Formula & Space group & Case & Method & Remark & Result \\
\hline
FePb2TaO6 & Fm-3m & - & PBE & not the ground state & mean atomic volume 13 A^3/atom \\
monoclinic Cu$_{3}$In$_{2}$AlO$_{6}$ & C2/m & - & PBE & - & effective mass of electrons 0.54 m_e \\
rhombohedral MgScGaO$_{4}$ & R3m & - & BLYP & doubtful & hole effective mass (harmonic mean over directions) 1.484 m_e \\
orthorhombic Si$_{3}$GeSn$_{2}$ & Imm2 & uniaxially strained by +2% along [010] & PBEsol & - & mean atomic volume 25 A^3/atom \\
monoclinic Ta$_{7}$WC$_{6}$Si$_{2}$ & Cm & uniaxially strained by +1.6% along [001] & PBE & - & mean atomic volume 13 A^3/atom \\
Cs$_{2}$TaNbO$_{6}$ & Pmm2 & - & HSE06@PBE & - & calculated E$_{g}$ (direct) 4.283 eV \\
hexagonal Cu$_{5}$Ni & P$\bar{6}$m2 & - & MACE-MPA-0 (machine-learned potential) & - & mean atomic volume 12 A^3/atom \\
orthorhombic CaCeCuO$_{4}$ & Aem2 & -0.5% (001) biaxial strain & LDA & - & longest Ca bond length in the first coordination shell 2.652 Å; relative change in the (001) interplanar spacing 0.465 % \\
tetragonal LiAlSn$_{2}$P$_{4}$ & I$\bar{4}$ & external pressure of 3 GPa & PBE & - & mean atomic volume 22 A^3/atom \\
trigonal Si$_{3}$Ge$_{2}$Sn & P3m1 & - & PBEsol & - & mean atomic volume 23 A^3/atom \\
CsRbSnBr6 & F-43m & on the lattice of CsRbSnI6 & HSE06 & - & calculated band-gap energy 2.8 eV \\
rock-salt HfN & Fm-3m & -0.8% biaxial strain in the (001) plane & PBE & - & lowest optical-branch frequency at the BZ center (negative for an imaginary mode) 478.6 cm⁻¹ \\